DFT results

Zr2HfTaC2N2 (C2/m) | SevenNet-0 (machine-learned potential) | bulk modulus: 255 GPa